DFT results

* SiO2(101) (α-cristobalite, single SiOH: 4.9 nm⁻²), surface O atom (bonded to Si, and to Mo of the adsorbate; 0.4 Å below the adsorbate-free surface's top heavy atom) beside the adsorbed product of the step O-Mo(NtBu)2(NMe2)* + O → O-Mo(NtBu)2(NMeCH2)* + OH (earlier: Mo(NtBu)2(NMe2)2 binds at O-H and loses NMe2 as HNMe2), coverage 0.61 per nm²: r2SCAN ΔSCF on r2SCAN+rVV10 geometries (remark: its lab check passed, but had no case like this; the product may have lower forms) core-level O 1s binding energy (from the vacuum level of the adsorbate-free surface, calibrated to one measured line) 536.36 eV, core-level O 1s binding-energy shift (relative to the substrate's own line) -1.61 eV, initial-state part of the O 1s shift (relative to the substrate's own line) -0.61 eV, final-state (screening) part of the O 1s shift (relative to the substrate's own line) -1.00 eV